Simulation summary

Within r2SCAN+rVV10, melt-quenched amorphous Ge₃₀Te₅₀S₂₀ (remark: a learned potential made the glass) is found to have a constant-volume specific heat (harmonic approximation, 100 K) of 0.192 J g⁻¹ K⁻¹, a constant-volume specific heat (harmonic approximation, 150 K) of 0.225 J g⁻¹ K⁻¹, a constant-volume specific heat (harmonic approximation, 200 K) of 0.242 J g⁻¹ K⁻¹, a constant-volume specific heat (harmonic approximation, 250 K) of 0.251 J g⁻¹ K⁻¹, a constant-volume specific heat (harmonic approximation, 300 K) of 0.257 J g⁻¹ K⁻¹ and a constant-volume specific heat (harmonic approximation, 400 K) of 0.263 J g⁻¹ K⁻¹.